BaYTi2O6 [P4/mmm] was studied in DFT-LDA, where its DOS within ~0.2 eV of E_F equals 0.262 states/eV per atom.
RuCo2Ni2Si10 [R3m] was studied in r2SCAN meta-GGA, where its formation energy from the elements equals -0.38 eV/atom.
Within r2SCAN meta-GGA, CoCu4Sn7 [Cmm2] is found to have a calculated density of 8.062 g/cm3, a mean nearest-neighbour (NN) spacing of 2.655 Å, a lattice constant a of 5.262 Å, a b lattice parameter of 9.585 Å, a c-axis length of 9.344 Å and an avg. 1NN shell distance (Sn site) of 3.069 Å.
Within LDA (VWN), LuNi2 [Fd-3m] (on the lattice of ScNi2) is found to have a magnetization M of 0.00 Bohr magnetons per atom.